| Formula | Space group | System | Method | Remark | Result |
|---|---|---|---|---|---|
| monoclinic Cr2Ca2O5 | Cm | magnesium replacing chromium (Mg_Cr) (4-fold site), 1/8 substitution | PBEsol | not the ground state; doubtful: it relaxed to a cell whose proportions differ from the given one's by over 8% | electronic density of states near the Fermi level (within about 0.4 eV) 0.319 states/eV per atom; spin polarisation in the vicinity of the Fermi level 98.97 %; total magnetic moment per cell 20 μB; maximum spin magnetic moment on a single atom 2.336 μB |
| rock salt TaC | Fm-3m | rhodium replacing tantalum (Rh_Ta), 1/16 substitution | vdW-DF2 | - | electronic density of states near the Fermi level (within about 0.4 eV) 0.400 states/eV per atom |
| Hf2PdAg3 | P4mm | neutral Hf vacancy (next to 9 Ag and 1 Pd), 24-atom cell | optPBE-vdW | - | electronic density of states near the Fermi level (within about 0.4 eV) 0.478 states/eV per atom |
| tetragonal Zn2La5Te | I4/mcm | neutral zinc vacancy defect (Vac_Zn), 32-site supercell | r2SCAN | - | electronic density of states near the Fermi level (within about 0.4 eV) 1.092 states/eV per atom |
| orthorhombic Rh2Ru4NbTa | Pmm2 | neutral ruthenium vacancy defect (Vac_Ru) (site 4 of 4), 32-site supercell | LDA | - | electronic density of states near the Fermi level (within about 0.4 eV) 0.966 states/eV per atom |
| rhombohedral Ni4CoFe2 | R3m | aluminum replacing nickel (Al_Ni) (site 3 of 4), 25% Al doping | PBEsol | - | electronic density of states near the Fermi level (within about 0.4 eV) 1.080 states/eV per atom; spin polarisation in the vicinity of the Fermi level -43.97 %; total magnetic moment per cell 7.896 μB; maximum spin magnetic moment on a single atom 2.539 μB |
| Ti3Ni2Au3 | P-62m | - | r2SCAN | doubtful: the average over energy may be far from the value at the Fermi level itself, and can even change the other way | electronic density of states near the Fermi level (within about 0.4 eV) 0.789 states/eV per atom |
| orthorhombic Ag4Pd4Ca3Sr | Pmm2 | - | r2SCAN | - | electronic density of states near the Fermi level (within about 0.4 eV) 0.333 states/eV per atom; Hill-averaged shear modulus G_H 30.71 GPa; Young's modulus (Voigt–Reuss–Hill average) 81.58 GPa; enthalpy of mixing ΔH_mix from the Imma end members CaPdAg and SrPdAg 1.834 meV/atom; polycrystalline Poisson's ratio ν (Hill average) 0.328; polycrystalline longitudinal elastic wave velocity v_l 4.093 km/s |
| trigonal TiNb2SiC4 | P3m1 | - | r2SCAN | - | electronic density of states near the Fermi level (within about 0.4 eV) 0.411 states/eV per atom |
| monoclinic Zr2MoHfSe8 | C2/m | - | r2SCAN-L | - | electronic density of states near the Fermi level (within about 0.4 eV) 0.488 states/eV per atom |
| Ca3Pd2 | R-3 | - | rev-vdW-DF2 | - | electronic density of states near the Fermi level (within about 0.4 eV) 0.437 states/eV per atom |
| monoclinic Ga3InAsSb3 | Cm | neutral indium vacancy defect (Vac_In), 32-site supercell | HSE06 | - | electronic density of states near the Fermi level (within about 0.4 eV) 0.325 states/eV per atom |
| trigonal NbHfTe4 | P-3m1 | - | LDA | - | electronic density of states near the Fermi level (within about 0.4 eV) 0.482 states/eV per atom |
| ScRu2RhGa4 | R-3m | - | r2SCAN | - | electronic density of states near the Fermi level (within about 0.4 eV) 0.316 states/eV per atom |
| Heusler InCu2Er | - | - | PBEsol | - | electronic density of states near the Fermi level (within about 0.4 eV) 1.533 states/eV per atom; spin polarisation in the vicinity of the Fermi level -72.63 %; maximum spin magnetic moment on a single atom 2.610 μB |
| monoclinic VTiCa2O6 | C2/m | neutral calcium vacancy defect (Va_Ca), 40-site supercell | r2SCAN | - | electronic density of states near the Fermi level (within about 0.4 eV) 0.128 states/eV per atom; spin polarisation in the vicinity of the Fermi level 70.42 %; total magnetic moment per cell 1.996 μB; maximum spin magnetic moment on a single atom 0.648 μB |